We ran r2SCAN on HSE06 geometries on Sc on Hf's site next to Zr on Hf's site in HfO2 in Pca21 (charge 0, spin 1/2, about C1 symmetry, nucleus: Hf with 7 O at 2.02 to 2.25 Å, 2.25 Å from the atom with the most spin) (remark: the electron may be partly the host's own; the isotropic part lacks core polarization) and found that its ¹⁷⁷Hf Fermi contact hyperfine interaction is -14.8 MHz and its dipolar ¹⁷⁷Hf hyperfine coupling constant T (A∥ = a_iso + 2T) is -0.64 MHz.